Calculated properties

- Au2SnSb2 (space group R-3m): r²SCAN+D3(BJ) formation energy per atom 0.0 eV/atom
- orthorhombic CdSe (space group Pmmn, no. 59), (100) facet, 8.6 Å thick layer: HISS (remark: doubtful: it includes the strain energy of another functional's geometry) surface energy γ 0.3 J/m²
- orthorhombic Ti3CoSi2 (space group Pnnm, no. 58), (001) facet, 11.2 Å thick layer: HSE (remark: doubtful: it includes the strain energy of another functional's geometry) surface energy γ 2.7 J/m²
- cubic NaLuRuH6 (space group F-43m, no. 216), neutral vacancy on the lutetium sublattice, simulation box of 36 atoms: mBJ total spin moment ms of the cell 3 μ_B, largest atomic spin magnetic moment 0.610 μ_B
- MnCo2Si (space group P4/mmm), neutral Mn vacancy, 32-atom cell, from the pure elements: r²SCAN+rVV10 formation energy 3.2 eV
- tetragonal ZnAs2 (space group P43212, no. 96), (100) facet, 8.0 Å thick layer: HSE surface energy γ 0.8 J/m²
- cubic Ti3NbCo8Al4 (space group Pm-3m, no. 221): rSCAN (remark: doubtful: it includes the strain energy of another functional's geometry) ΔH_mix relative to TiCo2Al (Fm-3m) and NbCo2Al (Fm-3m) 0.266 meV atom⁻¹
- cubic Zr3Zn3N (space group Fd-3m, no. 227), gallium-on-zinc substitution (12-fold site), 1 out of 12: vdW-DF-cx (remark: doubtful: it includes the strain energy of another functional's geometry) energy of substitution -0.4 eV
- trigonal Co2AlGe2 (space group P-3m1, no. 164), neutral interstitial nitrogen atom, supercell size: 30 atoms, reference: pure elements: BEEF-vdW (remark: doubtful: it includes the strain energy of another functional's geometry) formation energy 2.2 eV
- LaPd3Sn (space group Imma): HSE near-Fermi-level density of states (DOS, window half-width ≈ 0.4 eV) 0.359 states/eV per atom
- IrAlF6 (space group R-3), (10-10) surface, 7.1 Å film: HSE surface energy γ 1.2 J/m²
- monoclinic Cu2ZnIn2SeS4 (space group Cm, no. 8): MACE-MPA-0 (machine-learned potential) transverse wave speed cT in a polycrystalline solid 2.232 km/s, Debye temperature (elastic) 264.9 K